Computed values

one O atom on free-standing monolayer h-BN with a four-atom hole (one N and its three neighbours) whose 6 rim atoms are replaced by O (at the transition state for passing through) was studied in r2SCAN+rVV10 (remark: the top is that of leaving the landing site, not of the opening itself; changing places with one of the sheet's atoms may be far easier), where its wavenumber of the guest's highest vibration in the harmonic approximation (sheet immobilised) equals 110 1/cm.

Within r2SCAN+rVV10, one N2 molecule on a pristine isolated InSe monolayer (at the transition state for passing through) (remark: bonds of the sheet break open; within the noise) is found to have a harmonic frequency of the guest's 5th highest mode (frozen sheet) of 79 1/cm and a frozen-sheet imaginary wave number ν̃‡ along the reaction coordinate of 87 1/cm.